Computed values

Q: What does DFT-PBEsol give for a (11-20)-oriented MgSe$_3$TeZn$_3$ surface (space group No. 160) (6.2 Å thick film)?
A: The calculated smallest direct gap is 2.037 eV.

Task: estimate the HSE06+D3(BJ) result for nitrogen substituting for carbon (N$_{\mathrm{C}}$) in CNb$_2$Se$_2$ (space group No. 164) (with 25% nitrogen).
Answer: density of states within about 0.4 eV of the Fermi level 0.182 states/eV per atom

Task: estimate the DFT-r2SCAN result for phosphorus substituting for oxygen (P$_{\mathrm{O}}$) (next to 1 Ga and 2 Ta) in wolframite-type GaO$_4$Ta (site fraction 1/16).
Answer: net spin moment of the cell 1 μB and largest spin moment on one atom 0.144 μB

Q: What does WC give for a (001) film of WCr2 (about 13 Å thick) (remark: doubtful)?
A: The magnetic moment is 0.5 μB per atom.

Q: What does DFT-PBEsol give for Cs$_2$Se$_4$TlV (space group No. 121)?
A: The volume is 34 Å³ per atom.

Task: estimate the DFT-r2SCAN result for AuBi$_6$Pd (space group No. 148).
Answer: lattice constant a 7.043 Å, lattice constant c 15.82 Å, density 11.42 g/cm³, mean distance to the nearest neighbour 2.807 Å and shortest distance between two atoms 2.793 Å

Task: estimate the WC result for Hg$_2$Mg$_2$Se$_3$Te (space group No. 6) (remark: doubtful).
Answer: hole mass (harmonic mean over directions) 0.345 m_e

Task: estimate the DFT-r2SCAN result for a (1 0 0)-oriented BaSSe$_2$ surface (space group No. 113) (14.1 Å thick film).
Answer: surface energy 0.4 J/m²

Task: estimate the DFT-PBEsol result for the (111) surface of Mg2Sc6N (space group Fm-3m) (20.9 Å film).
Answer: surface energy 1.3 J/m²

Task: estimate the DFT-r2SCAN result for manganese substituting for cobalt (Mn$_{\mathrm{Co}}$) in CoIrLaSi$_2$ (space group No. 119) (site fraction 1/5).
Answer: lattice constant a 4.064 Å, lattice constant c 10.28 Å, mean distance from the doped site to its 4 nearest neighbours 2.336 Å and change in volume per atom 0.258 %

Task: estimate the DFT-r2SCAN result for gallium substituting for boron (Ga$_{\mathrm{B}}$) in AlB2-type B$_2$Sc (site fraction 1/16).
Answer: substitution energy 2.3 eV

Task: estimate the DFT-r2SCAN result for Al$_4$As$_4$InSb (space group No. 160).
Answer: volume 25 Å³ per atom

Task: estimate the DFT-HSE06 result for N$_4$Nb$_2$TiZr (space group No. 156).
Answer: density of states within about 0.4 eV of the Fermi level 0.222 states/eV per atom

Task: estimate the DFT-PBEsol result for iridium substituting for cobalt (Ir$_{\mathrm{Co}}$) (site 1 of 3) in Co$_7$Rh (space group No. 187) (site fraction 1/21).
Answer: lattice constant a 5.026 Å, lattice constant c 4.034 Å, mean distance from the doped site to its 12 nearest neighbours 2.534 Å and change in volume per atom 1.356 %

Q: What does HSEsol give for a (11-20)-oriented GaTiZn surface (space group No. 187) (4.2 Å thick film) (remark: doubtful: it includes the strain energy of another functional's geometry)?
A: The surface energy is 1.6 J/m².

Task: estimate the DFT-r2SCAN result for indium substituting for hafnium (In$_{\mathrm{Hf}}$) in polar orthorhombic HfO$_2$ (space group No. 29) (site fraction 1/8).
Answer: net spin moment of the cell 1 μB and largest spin moment on one atom 0.143 μB

Task: estimate the vdW-DF-C09 result for AgCuGeHgTe$_4$ (space group No. 82).
Answer: calculated gap between filled and empty levels 0.000 eV

Q: What does mBEEF give for a neutral Se vacancy (next to 3 Ga and 3 In) in In4GaTe3Se2 (space group Cm) (30-atom cell, from the pure elements) (remark: doubtful: it includes the strain energy of another functional's geometry)?
A: The formation energy is 1.1 eV.

Task: estimate the DFT-r2SCAN result for yttrium substituting for barium (Y$_{\mathrm{Ba}}$) (site 1 of 2) in Ba$_2$O$_3$Zn (space group No. 15) (site fraction 1/8).
Answer: net spin moment of the cell 0.938 μB and largest spin moment on one atom 0.057 μB

Task: estimate the DFT-r2SCAN result for a (0 0 1)-oriented NiRu$_2$ surface (space group No. 63) (8.4 Å thick film).
Answer: mean distance to the nearest neighbour 2.533 Å, distance between the film's outermost nuclei 6.287 Å and shortest distance between two atoms 2.522 Å

Task: estimate the r2SCAN+D3(BJ) result for Al$_9$As$_2$GeIn$_2$Sb$_{10}$ (space group No. 8) (distant dopant pair).
Answer: interaction energy of the pair (negative for attraction) 0.147 eV

Task: estimate the r2SCAN+rVV10 result for a (1 0 0)-oriented Cu$_2$MnPt surface (space group No. 139) (3.7 Å thick film).
Answer: work function 4.3 eV

Task: estimate the DFT-r2SCAN result for Ag$_3$BaO$_6$Sr$_2$ (space group No. 12).
Answer: formation energy -1.6 eV per atom

Task: estimate the DFT-r2SCAN result for PdZn3 (space group I4/mmm).
Answer: density of states within about 0.2 eV of the Fermi level 0.297 states/eV per atom

Task: estimate the PBEsol+DMFT result for Ga substituting for Co (site 2 of 2) in RhCo2Ni3Al6 (space group Amm2) (1 in 4).
Answer: largest lasting moment of a d shell in the paramagnet 0.405 μB and largest instantaneous moment of a d shell 1.389 μB

Q: What does DFT-r2SCAN give for Y4Hf2As5P (space group Cm)?
A: The density is 6.918 g/cm³, the mean distance to the nearest neighbour is 2.776 Å, the lattice constant a is 20.79 Å, the lattice constant b is 3.973 Å, the lattice constant c is 6.887 Å and the β of the conventional cell is 109.3 °.

Task: estimate the DFT-r2SCAN result for a neutral copper antisite on the lutetium site (Cu$_{\mathrm{Lu}}$) in CuLuO$_2$ (space group No. 194) (32-site supercell, all Δμ = 0 relative to the elemental phases).
Answer: formation energy 8.7 eV

Task: estimate the DFT-PBEsol result for a neutral Sn-on-Sr antisite in Sr2HfSnO6 (space group P21/c) (40-atom cell).
Answer: calculated widest gap near the Fermi level 3.429 eV and calculated gap between filled and empty levels 3.429 eV

Q: What does DFT-PBEsol give for Co substituting for Fe in FePd5Sb (space group P4/mmm) (1 in 4)?
A: The substitution energy is 0.7 eV.

Q: What does DFT-HSE06 give for arsenic substituting for nitrogen (As$_{\mathrm{N}}$) in NPtRhSr$_2$ (space group No. 123) (site fraction 1/6)?
A: The substitution energy is 1.6 eV.

Task: estimate the DFT-PBEsol result for BaCaCdAs2 (space group Cmc21).
Answer: volume 27 Å³ per atom

Task: estimate the DFT-HSE06 result for the (11-20) surface of BaPdNiZn (space group R3m) (6.5 Å film).
Answer: density of states within about 0.2 eV of the Fermi level 0.469 states/eV per atom